First-principles data

Calculations on α-carbon monoxide (ε = -3.6% along [001], all other strain components zero) with HSE06+D3 (remark: doubtful: the cells may differ in a second way, such as a distortion that only some of them made, so their differences needn't come from the stated change) yield a calculated Eg (direct) of 7.837 eV.

With HSE12, we obtain for orthorhombic GePb3S2Se2 (Cmmm) a calculated Eg (direct) of 0.648 eV and a median of the energy distribution of optical transitions of 3.128 eV.

Calculations on Al2B4SbPAs4 (Cm) with PBEsol+D3(BJ) (remark: doubtful: the gap is so narrow that the bands may be crossed or inverted) yield a calculated Eg (direct) of 0.241 eV.

With MVS, we obtain for tetragonal BaO12Sn4SrTi2 (I4mm) (-1% isotropic strain within the (001) plane) a calculated Eg (direct) of 1.907 eV.